DFT results

Formula	Case	Functional	Remark	Clamped static relative permittivity perpendicular to the c axis	Static k value along c at fixed strain
Mg/Sn co-substituted wurtzite GaN with cation-site fractions of 12.5% Mg and 12.5% Sn	fully relaxed, single Ga36Mg6Sn6N48 SQS	DFT-LDA	not checked against measurements	10.40	11.74
Ca-substituted wurtzite ZnO (25% cation-site substitution)	(0001) film, +2% epitaxial strain, one Zn36Ca12O48 SQS supercell	DFT (r2SCAN)	not checked against measurements	8.90	11.25